Simulation summary

Task: estimate the RPBE//r2SCAN+rVV10 result for the etch step (*O)2Si(OH)2 + HF(g) + HF(g) → (*O)SiF(OH)2 + *OH + HF(g) (HF breaking the Si-O back bond, with a second HF as the proton's relay) on hydroxylated α-quartz SiO2(0001) with 9.7 geminal silanols per nm² (1.44 nm² surface cell) (remark: r2SCAN+rVV10 missed its lab check on barriers; a higher saddle may lie on the way; a lower path may exist; the saddle covers only a later part of the step).
Answer: E(TS) − E(adsorbed state) 1.80 eV and transition state energy with respect to the separated reactants 1.20 eV

Q: What does rev-vdW-DF2//r2SCAN+rVV10 give for the etch step (*Si)SiF3 + HCl(g) → *SiH + SiClF3(g) (HCl breaking the last Si-Si back bond; once the site has reacted with 2 HF) on Si(100)-(2×1):H with one H on each dimer atom (1.18 nm² surface cell) (remark: r2SCAN+rVV10 missed its lab check on barriers; a lower path may exist; other bonds change too)?
A: The E(TS) − E(adsorbed state) is 1.68 eV, the transition state energy with respect to the separated reactants is 1.50 eV and the backward barrier from the adsorbed product state is 1.82 eV.